Formula; Space group; Method; Remark; ΔEf [eV atom⁻¹]
InGa2Sc3N6; Amm2; PET-OMat-S (machine-learned potential); -; -0.93
C18H10Te4; P-1; SevenNet-0+D3(BJ) (machine-learned potential); -; 0.13
Cd3Hg2Se2Te3; Cm; revTPSS; doubtful: it includes the strain energy of another functional's geometry; -0.30
ScInTe3; Cmc21; LDA; doubtful: it includes the strain energy of another functional's geometry; -0.73
Ag2GaPd4Zn; P4/mmm; PBEsol; -; -0.42
Cr5Se2Te6; C2/m; r²SCAN; doubtful: it includes the strain energy of another functional's geometry; -0.51
AgBaNaS4Sn; I-4; WC; -; -1.00
Ruddlesden-Popper HfO4Sr2; I4/mmm; PBEsol; -; -3.29